When the (201) surface plane of orthorhombic La3Ni2O7 (space group Cmcm, no. 63) is calculated with r2SCAN, the surface energy γ is 1.26 J/m^2.

We ran the study of doping limits (r2SCAN, against HSE06's band edges) on monoclinic Ca2ZnO3 (space group C2/c, no. 15) and found that its n-type pinning energy below the CBM is 1.00 eV and its p-type pinning energy relative to the VBM is 0.71 eV.

We ran HSE06 on tetragonal SrGaN (space group P4/nmm, no. 129) and found that its calculated energy band gap is 0.00 eV.

When InAl3N4 (space group Cm) is calculated with HSE06, the calculated energy band gap is 3.50 eV.

We ran r2SCAN on the (100) surface plane of orthorhombic HgZn4TeSe4 (space group Imm2, no. 44) and found that its surface energy γ is 0.30 J/m^2.

We ran the Bethe-Salpeter equation (on r2SCAN's bands, from HSE06's gap) on foordite SnNb2O6 (gap: HSE06) and found that its energy of the lowest optically active exciton (with E_g from HSE06) is 2.40 eV.

When orthorhombic Ba2PdO3 (space group Immm, no. 71) is calculated with HSE06, the calculated energy band gap is 1.68 eV.

We ran r2SCAN+rVV10 on rhombohedral Pb4GeTeS4 (space group R3m, no. 160) and found that its mean atomic volume is 26.5 Å³/atom.

When tetragonal SrZnCl4 (space group I41/a, no. 88) is calculated with QSGW with the vertex, the vertex-corrected QSGW band gap is 8.09 eV and the vertex-corrected QSGW direct band gap is 8.09 eV.

When NaLuTi2O6 (space group Pmn21) is calculated with r2SCAN, the calculated density is 6.01 g/cm³, the decomposition energy (negative if stable) is 1 meV/atom and the E_coh is 6.48 eV atom⁻¹.

We ran r2SCAN on the (11-2) surface plane of monoclinic Y5Ru2O12 (space group C2/m, no. 12) and found that its ΔE_H2O* (r2SCAN) is -1.16 eV.

When CaGe(BO3)2 (space group R-3) is calculated with r2SCAN, the high-frequency dielectric constant ε_∞ (r2SCAN) is 3.11.

When tetragonal NaSr9Fe5Mo5O30 (space group I-4, no. 82) is calculated with r2SCAN+U, the net spin moment is 0.42 μB per atom.

When triclinic Ag18Bi5RuSe18 (space group P1, no. 1) is calculated with r2SCAN+rVV10, the B_0 is 41 GPa.

When triclinic Na24Er7InBr48 (space group P-1, no. 2) is calculated with r2SCAN+rVV10 (remark: 4f moments left out), the net spin moment is 0.00 μB per atom.

We ran r2SCANh on orthorhombic Ag2CdGeS4 (space group Pmn21, no. 31) and found that its net spin moment is 0.00 μB per atom.

When tetragonal TaNi15Cu4 (space group P4/mmm, no. 123) is calculated with r2SCAN, the mean atomic volume is 11.0 Å³/atom.

When cubic KNa2Bi (space group Fm-3m, no. 225) is calculated with r2SCAN, the mean atomic volume is 30.4 Å³/atom.

We ran r2SCAN on the (120) surface plane of triclinic Y17Bi6InO36 (space group P1, no. 1) and found that its surface energy γ is 0.89 J/m^2.

When a neutral iodine monovacancy (V_I) in tetragonal CsAuI2Cl (space group I4/mmm, no. 139) is calculated with r2SCAN+rVV10, the change in net magnetic moment per vacancy is 1 μB.

We ran r2SCAN on the (110) surface of AlSb (space group F-43m) (remark: on (110), O next to Al, H to Sb) and found that its E_a(H2O* dissociation, r2SCAN) is 0.77 eV, its TS energy for H2O bond scission calculated with the r2SCAN meta-GGA is -0.35 eV and its DFT-r2SCAN energy of side-by-side H2O dissociation products is -1.13 eV.

When cubic Mo3Co3N (space group Fd-3m, no. 227) is calculated with r2SCAN+rVV10, the G is 111 GPa and the Young's modulus is 293 GPa.

When the (116) surface of ZrGaGe (space group I41/amd) is calculated with r2SCAN, the surface energy γ is 1.34 J/m^2.

We ran r2SCAN on tetragonal LiRhBi (space group P4/nmm, no. 129) and found that its calculated energy band gap is 0.00 eV.

We ran r2SCAN on clinopyroxene CaMgSi2O6 and found that its B_0 is 116 GPa. As measured, it has a bulk modulus of 108 GPa (diopside).

When Sc4SeS2 (space group R-3m) is calculated with r2SCAN, the mean atomic volume is 19.8 Å³/atom.

We ran r2SCAN+U on triclinic Ca8Cr7AsF40 (space group P-1, no. 2) and found that its mean atomic volume is 14.3 Å³/atom.

We ran HSE06 on SrBiMnFeO6 (space group R3) and found that its calculated direct band gap is 2.80 eV, its calculated density is 7.22 g/cm³ and its decomposition energy (negative if stable) is 28 meV/atom.

When La4Bi2O9 (space group P1) (start: r²SCAN) is calculated with G0W0@r2SCAN, the lowest direct QP gap from one-shot GW starting from r2SCAN is 4.33 eV and the direct QP gap minus fundamental QP gap (G_0W_0 from r2SCAN) is 0.18 eV.

When rhombohedral MnPt2Al4 (space group R-3m, no. 166) is calculated with r2SCAN+rVV10, the elongation of the Wulff polyhedron is 1.01, the flatness of the Wulff construction is 1, the fraction of the Wulff shape covered by the predominant {hkl} family is 42 %, the area-averaged γ of the equilibrium crystal shape (ECS) is 1.672 J/m^2, the formation energy of a 5 nm nanoparticle is -0.658 eV atom⁻¹ and the sphericity of the Wulff shape is 0.93.

We ran r2SCAN, against HSE06's band edges on the oxygen self-interstitial (O_i) in CaIrO3-type MgGeO3 and found that its donor level below the CBM is 3.29 eV, its defect acceptor level above the valence band edge is 4.28 eV and its deepest defect transition level, from the nearer of the VBM and CBM is 1.44 eV.

We ran r2SCAN, against HSE06's band edges on rhodium replacing silicon (Rh_Si) in cubic SrSiO3 (space group Pm-3m, no. 221) and found that its donor level below the CBM is 3.73 eV.